Simulation summary

Within LAK on r2SCAN geometries, an O atom (bonded to 2 In and 1 Ga; 2.90 Å from the defect) at interstitial H (charge -1; as H on metal; nearest metals In at 1.9 Å, Zn at 1.9 Å, Zn at 2.5 Å, In at 3.2 Å and In at 3.3 Å) in amorphous InGaZnO4 generated with a cooling rate of 3 K/ps (remark: such values missed their lab check; a learned potential made the glass; usually not the lowest form at this charge; includes a lasting rearrangement of the glass) is found to have a ¹⁷O quadrupole coupling constant (C_Q) of 3.57 MHz.